First-principles data

RPBE against the same structure predicts that C15 ScIr2 (space group Fd-3m) (compare: structure) has a RPBE energy above the lower-energy polymorph in the attempt's report of 34 meV/atom. RPBE against the same structure predicts that c-Zr3N4 (space group I-43d) (compare: structure) has a RPBE energy above the lower-energy polymorph in the attempt's report of 74 meV/atom. RPBE against the same structure gives tetragonal LiLuO2 (space group #141) (compare: structure) a RPBE energy above the lower-energy polymorph in the attempt's report of 4 meV/atom. RPBE against the same structure predicts that monoclinic dysprosium(III) oxide (compare: structure) has a RPBE energy above the lower-energy polymorph in the attempt's report of 58 meV/atom. RPBE against the same structure gives cubic PdBi2 (space group #205) (compare: structure) a RPBE energy above the lower-energy polymorph in the attempt's report of 71 meV/atom. RPBE against the same structure gives pyrochlore Y2Ti2O7 (space group Fd-3m) (compare: structure) a RPBE energy above the lower-energy polymorph in the attempt's report of 18 meV/atom. RPBE against the same structure gives LiF (space group P42/mnm) (compare: structure) a RPBE energy above the lower-energy polymorph in the attempt's report of -33 meV/atom. RPBE against the same structure gives tetragonal Cs2Si2S5 (space group #121) (compare: structure) a RPBE energy above the lower-energy polymorph in the attempt's report of 37 meV/atom.